Calculated properties

formula; space group; case; method; remark; result
KTlI2 (potassium thallium iodide); R-3m; point defect Pb_{Tl}, substituted fraction x = 1/7; HSE06+SOC; doubtful: a hybrid seldom loses a moment, so this one has probably kept a false state from its start; "calculated widest gap near the Fermi level 2.156 eV; calculated gap between filled and empty levels 0.951 eV; net spin moment of the cell 0.062 μB; largest spin moment on one atom 0.002 μB"
Hf4Se7S; Pm; -; r2SCAN+D3(BJ); doubtful; mean electron mass 0.46 m_e